1. BiAuLi2 [F-43m, no. 216]: G0W0@HSE06 with spin-orbit coupling E_inv (G0W0, negative for inverted bands) -2.83 eV, class margin from G₀W₀ quasiparticle energies 2.02 eV
2. CsNa3P4O12·4H2O [Imm2, no. 44]: r2SCAN+rVV10 bulk modulus B 34 GPa